Calculated properties

Within ωB97X-D3(BJ), gaseous GeMe3(acac)⁻ (doublet, anion of: (acetylacetonato)trimethylgermane) (remark: the ion is at best metastable) is found to have a max Hirshfeld ρ_spin on one CH₃ ligand of 0.01 and a Hirshfeld spin population on the acetylacetonato ligand of 0.97.
the gas-phase dissociative electron attachment e⁻ + SiHFI → SiHI + F⁻ was studied in ωB97M-V//ωB97X-D3(BJ) (remark: not checked against measurements), where its thermochemical threshold at 0 K equals 1.59 eV.
Within ωB97M-V//ωB97X-D3(BJ), the gas-phase dissociation ZnEt2(PMe3)⁻ (in loosely held pieces) → ZnEt(PMe3)⁻ (as loosely held pieces) + C2H5 (remark: not checked against measurements; the ion is at best metastable; a dipole-bound anion wouldn't show in this basis) is found to have a ΔE_diss(0 K) of 1.55 eV.
Within rev-vdW-DF2, SiI3OCH(CH3)2 adsorbed on the (131) surface of C54-phase TiSi2 with mixed Si/Ti termination (lattice parameters a < b < c) (remark: this method missed its lab check on binding energies; an adsorbate has partly split; some starts fell apart, so it may be short-lived) is found to have a harmonic-oscillator adsorption free energy at 10 Pa, 200 °C of -1.49 eV, a harmonic-oscillator adsorption free energy at 10 Pa, 300 °C of -1.19 eV and a harmonic-oscillator adsorption free energy at 10 Pa, 400 °C of -0.91 eV.